Calculated properties

self-trapped-hole peroxide state (q = +2) in low-density amorphous InGaZnO₄ (ρ = 4.75 g/cm³), within a few Å of a VBM O site (initial bond lengths: O–Zn 1.92 and 1.94 Å, O–In 2.12 Å), EF = E_CBM, vs. pristine film | DD-PBE0 (remark: a learned potential made the glass; not checked against measurements, and a related check on crystals missed; one site in one model; includes a lasting rearrangement of the glass) | energy required to form the defect in charge state +2: 4.75 eV